Calculated properties

Crystal & Symmetry & Case & Theory & Remark & Highest Γ-point phonon frequency [cm⁻¹] \\
\hline
Zn2Cd4SeTe5 & P3m1 & +3% biaxial strain in the (0001) plane & DFT-PBEsol & without LO-TO splitting & 212 \\
tetragonal CGe₂Si₅ & I4̄2m & +0.75% shear strain between [110] and [001] & DFT-PBEsol & without LO-TO splitting & 666 \\
orthorhombic ordered Hg₀.₂₅Zn₀.₇₅Se₀.₂₅Te₀.₇₅ & Pmm2 & - & r2SCAN+D3(BJ)-ATM & without LO-TO splitting & 196 \\
rhombohedral ordered MgAl₀.₅Ga₁.₅O₄ & R3̄m & +1.5% shear strain between [11-20] and [1-100] & DFT-PBEsol & without LO-TO splitting & 693 \\